Calculated properties

Formula & Space group & Case & Theory & Density of electronic states g(E) within roughly 0.2 eV on either side of the Fermi level [states/eV per atom] \\
\hline
ZrGa3 & I4/mmm & (100) surface, 7.8 Å film & DFT (r2SCAN) & 0.611 \\